Calculated properties

ZnGaPS (P3m1) / r2SCAN meta-GGA / volume per atom 20.0 Å3/atom
NiBeSi (Pnma, orthorhombic) / r2SCAN meta-GGA / net magnetic moment μ 0.00 μB/atom